| Compound | Symmetry | System | Functional | Remark | Energy of formation [eV per atom] |
|---|---|---|---|---|---|
| S2Se2SnV | No. 6 | m/n superlattice, m = 1, n = 1 | LDA | doubtful: it includes the strain energy of another functional's geometry | -0.6 |
| S3Sn2Te | No. 5 | - | AM05 | doubtful: it includes the strain energy of another functional's geometry | -0.2 |
| CHfNTi | No. 6 | m/n superlattice, m = 2, n = 2 | PET-OMat-S (machine-learned potential) | - | -1.4 |
| FePtNi2 intermetallic | No. 10 | - | LAK | doubtful: it includes the strain energy of another functional's geometry | -0.2 |